Compound & Space group & System & Method & Remark & Result \\
\hline
SrPtIn(001) & P2$_{1}$3, #198 & 3.5 Å film & PBEsol & - & surface energy 0.83 J/m² \\
MgRhSi2 & Cmcm & - & r2SCAN & - & volume 15.1 Å³ per atom \\
In$_{3}$GaTeSe$_{3}$ & Cm, #8 & - & r2SCAN+D3(BJ) & - & lattice constant a 6.985 Å; lattice constant b 4.033 Å; lattice constant c 33.92 Å \\
NbTi$_{2}$SiC$_{4}$(11$\bar{2}$0) & P3m1, #156 & 6.5 Å film & optB88-vdW & doubtful: it includes the strain energy of another functional's geometry & surface energy 2.07 J/m² \\
InAl$_{2}$B$_{2}$As$_{5}$(010) & Cm, #8 & 5.6 Å film & HISS & doubtful: it includes the strain energy of another functional's geometry & surface energy 0.82 J/m² \\
Y2RuNi & P4/mmm & (110) surface, 11.9 Å film & r2SCAN & doubtful & density of states within about 0.2 eV of the Fermi level 0.685 states/eV per atom \\
Y$_{2}$RhZn$_{6}$(11$\bar{2}$0) & P$\bar{3}$m1, #164 & 8.4 Å film & LDA & - & work function 3.82 eV \\
ZrPdAg & P6$_{3}$/mmc, #194 & neutral antisite Pd on the Zr sublattice ($\mathrm{Pd_{Zr}}$), 36-atom cell & mBEEF & - & density of states within about 0.4 eV of the Fermi level 0.660 states/eV per atom \\
Zr2ZnAl & I4/mmm & (100) surface, 4.3 Å film & TASK & - & density of states within about 0.2 eV of the Fermi level 1.479 states/eV per atom \\
RuNi$_{5}$(010) & Pmmn, #59 & 11.2 Å film & HSE06 & - & work function 4.44 eV \\
Hg$_{2}$SnGeAs$_{4}$ & I$\bar{4}$, #82 & - & r2SCAN & - & lattice constant a 6.062 Å; lattice constant c 11.75 Å; density 6.864 g/cm³; mean distance to the nearest neighbour 2.529 Å; mean distance from As to its 4 nearest neighbours 2.601 Å \\
NaLi3Ti4Ir4Sn4 & P-43m & - & LDA & doubtful: it includes the strain energy of another functional's geometry & energy of mixing from LiTiIrSn and NaTiIrSn in the F-43m structure 6.212 meV/atom \\
Sc$_{2}$VC$_{2}$(110) & C2/c, #15 & 9.1 Å film & HSE06 & - & density of states within about 0.2 eV of the Fermi level 0.457 states/eV per atom \\
Cs2SnCl4Br2 & I4/mmm & (100) surface, 11.3 Å film & N12 & - & ionization potential 6.68 eV \\
SrSnGeO$_{5}$ & C2/c, #15 & neutral Sn vacancy ($\mathrm{V_{Sn}}$), 32-atom cell, from the pure elements & r2SCAN & doubtful: it includes the strain energy of another functional's geometry & formation energy 12.11 eV \\
KLuO$_{2}$ & P6$_{3}$/mmc, #194 & - & r2SCAN & - & formation energy -3.02 eV per atom \\
YMn2Si2 & I4/mmm & (100) surface, 3.8 Å film & PBEsol+SOC & - & net magnetic moment 1.07 μB per atom \\
CaRhCoP$_{2}$ & I$\bar{4}$m2, #119 & neutral antisite Rh on the Co sublattice ($\mathrm{Rh_{Co}}$), 25-atom cell, from the pure elements & r2SCAN & - & formation energy -0.69 eV \\
PbSnTe$_{2}$(11$\bar{2}$0) & R3m, #160 & 8.8 Å film & vdW-DF2 & - & electron affinity 4.07 eV \\
Cr$_{2}$AlInSe$_{6}$ & Cm, #8 & - & MS-B86bl & doubtful: it includes the strain energy of another functional's geometry & formation energy -0.62 eV per atom \\
PbSnSe$_{2}$ & P4/nmm, #129 & - & PBEsol & - & volume 27.3 Å³ per atom \\
MgRuCoGe & F$\bar{4}$3m, #216 & neutral Mg vacancy ($\mathrm{V_{Mg}}$), 32-atom cell & r2SCAN & - & mean outward shift of the defect site's first shell of neighbours -0.097 Å; largest shift of a host atom 0.187 Å \\
ZrTaIr$_{2}$Si$_{2}$ & P2$_{1}$/m, #11 & Nb-for-Ta substitution ($\mathrm{Nb_{Ta}}$), 1 in 4 & OFR2 & - & density of states within about 0.4 eV of the Fermi level 0.478 states/eV per atom \\
TiSi$_{2}$C$_{3}$(11$\bar{2}$0) & P3m1, #156 & 6.3 Å film & vdW-DF3-opt1 & - & ionization potential 4.77 eV \\